Computed values

AgTeF6 (space group Fm-3m)
functional: r2SCAN
density of states within about 0.4 eV of the Fermi level: 0.166 states/eV per atom

monoclinic intermetallic NiAg₄Al₅ (space group Pm), neutral Ni_Al (site 1 of 5), 40 atoms/cell
functional: HSE06
density of states within about 0.4 eV of the Fermi level: 0.235 states/eV per atom

tetragonal intermetallic TaNbSn₄ (space group I4/mcm), neutral Nb_Sn, 24 atoms/cell
functional: r2SCAN
density of states within about 0.4 eV of the Fermi level: 0.550 states/eV per atom

tetragonal intermetallic Ti₂ZnGa (space group P4/mmm), Li_Ga, 1/8 substitution
functional: HSE06
density of states within about 0.4 eV of the Fermi level: 0.641 states/eV per atom